Calculated properties

| Compound | Symmetry | Case | Method | Remark | Result |
|---|---|---|---|---|---|
| NiO<sub>2</sub>Pd | Pmmm | - | r2SCAN+U | - | bulk modulus 196 GPa |
| Ba<sub>3</sub>Cs<sub>3</sub>KSn<sub>4</sub>Te<sub>17</sub>Zn<sub>4</sub> | R3m | - | r2SCAN+rVV10 | - | energy of formation -0.8 eV per atom |
| GeP<sub>2</sub>Se<sub>2</sub>Zn<sub>3</sub> | I-42d | - | Boltzmann equation in r2SCAN+rVV10 | - | ratio of the best direction's lattice thermal conductivity to the worst's at 300 K by the Boltzmann equation in r2SCAN 1.15; lattice thermal conductivity in its worst direction at 300 K by the Boltzmann equation in r2SCAN 9.40 W/(m K); mean width of the phonons, as a share of their frequency, at 300 K by the Boltzmann equation in r2SCAN 0.85 %; mean lattice thermal conductivity in r2SCAN with dispersion forces at 300 K 10.3 W/(m K) |
| As<sub>2</sub>Te<sub>2</sub>W | P3m1 | - | HSE06 hybrid DFT | - | computed least direct gap 1.38 eV |
| GeMnO<sub>6</sub>Sc<sub>2</sub> | R3 | temperature: 300 | Boltzmann equation in r2SCAN+U | without scattering by spins | mean lattice thermal conductivity at 300 K by the Boltzmann equation in r2SCAN+U 8.60 W/(m K); lattice thermal conductivity in r2SCAN+U at 300 K in the worst direction 7.50 W/(m K); ratio of the best direction's lattice thermal conductivity to the worst's at 300 K by the Boltzmann equation in r2SCAN+U 1.23 |
| Al<sub>2</sub>FeO<sub>12</sub>V<sub>3</sub> | C2/m | - | r2SCAN+U, with HSE06's ε∞ | - | static permittivity 27 |
| MoSi<sub>3</sub>Tc<sub>4</sub> | C2/m | (21-1)-oriented surface | r2SCAN meta-GGA | - | surface energy 2.4 J/m² |
| wurtzite gallium(III) nitride | - | - | r2SCAN's bands fitted to HSE06's (with spin-orbit coupling) | - | band gap of the bands used, in HSE06 with spin-orbit coupling 3.19 eV |
| Al<sub>2</sub>Fe<sub>3</sub>Si<sub>3</sub> | P-1 | temperature: 300 | Boltzmann equation in the hybrid HSE06 | - | mean lattice thermal conductivity in HSE06 at 300 K 13.83 W/(m K); lattice thermal conductivity in its worst direction at 300 K by the Boltzmann equation in HSE06 12.03 W/(m K); ratio of the best direction's lattice thermal conductivity to the worst's at 300 K by the Boltzmann equation in HSE06 1.27; mean width of the phonons, as a share of their frequency, in HSE06 at 300 K 0.6 %; share of the lattice thermal conductivity that is tunnelling between modes at 300 K by the Boltzmann equation in HSE06 2.91 % |
| BHf<sub>3</sub>Si<sub>3</sub>Ta<sub>2</sub> | P6<sub>3</sub>/mcm | (10-10)-oriented surface | r2SCAN meta-GGA | - | surface energy 2.2 J/m² |
| Au<sub>7</sub>Li | Fm-3m | (111)-oriented surface | r2SCAN meta-GGA | - | surface energy 0.8 J/m² |
| Ag<sub>2</sub>O<sub>3</sub>Pd | R32 | temperature: 900, bands: hse06, carriers: electrons, doping: 19 | AMSET without the carriers' screening of phonons (r2SCAN's bands fitted to HSE06's, with spin-orbit coupling) | - | Seebeck coefficient with 10¹⁹ electrons per cm³ at 900 K by AMSET -564 μV/K; peak power factor with electrons at 900 K by AMSET 33.4 μW/(cm K²); peak power factor with electrons at 900 K by AMSET along the best axis 45.8 μW/(cm K²); ratio of the best axis's peak power factor with electrons at 900 K by AMSET to the worst axis's at that doping 5.3; peak figure of merit with electrons at 900 K for an assumed lattice 1.70 |